* 4H-silicon carbide, Cl_C-Be_Si, 4H polytype, charge 0, spin 1/2, on the hexagonal site of C and the quasi-cubic site of Si, about C1 symmetry, nucleus: C with 4 Si at 1.86 to 1.90 Å, 4.38 Å from the atom with the most spin: DD-PBE0 on HSE06 geometries carbon-13 contact hyperfine coupling 27.8 MHz, dipolar part of the ¹³C hyperfine interaction, (A∥ − A_iso)/2 0.96 MHz, Voronoi atomic spin population ρ 0.013 electrons
* carbon (Fd3̄m), Hg_C center, charge 0, spin 1, about C2v symmetry, nucleus: C with 4 C at 1.51 to 1.55 Å, 4.61 Å from the atom with the most spin, mean of 4 alike: PBEsol on HSE06 geometries carbon-13 contact hyperfine coupling 8.55 MHz, dipolar part of the ¹³C hyperfine interaction, (A∥ − A_iso)/2 1.25 MHz, Voronoi atomic spin population ρ 0.019 electrons